Computed values

formula & space group & system & functional & remark & total spin magnetic moment of the cell [μB] & maximum site-projected spin moment [μB] \\
\hline
WMoS3Se & P3m1 & Nb substituting for W (site 1 of 2), 25% Nb & DFT (PBE) & doubtful: the moment doesn't fit the electron count, so bands are partly filled on this k-mesh & 0.534 & 0.473 \\